First-principles data

We ran DFT (r2SCAN) on Ag3Au4Sn2 (P-1) and found that its n(Ag 4d) per atom summed over filled states is 9.9, its band center ε_4d − EF of occupied Ag states is -4.87 eV, its n(Au 5d) per atom summed over filled states is 9.7, its band center ε_5d − EF of occupied Au states is -4.68 eV, its n(Sn 5s) per atom summed over filled states is 1.7 and its band center ε_5s − EF of occupied Sn states is -7.29 eV.
We ran DFT (r2SCAN) on U₃NpOs₂ (Cm) and found that its plasma energy is 1.46 eV, its √⟨v_F²⟩ is 1.16 ×10⁵ m/s, its interconnect figure of merit ρλ is 29.9 ×10⁻¹⁶ Ω m², its minimum plasma frequency is 1.34 eV, its ħω_p (max) is 1.52 eV and its ρ0λ along the best axis is 25.6 ×10⁻¹⁶ Ω m².
When Ba2CuAuP2 (P-6m2) is calculated with r2SCAN+rVV10, the heat of formation is -0.95 eV/atom.
We ran DFT (r2SCAN) on CaLaAgS₃ (Cmcm) and found that its second-order elastic constant C44 is 1.8 GPa, its second-order elastic constant C55 is 25.1 GPa and its second-order elastic constant C66 is 24.8 GPa.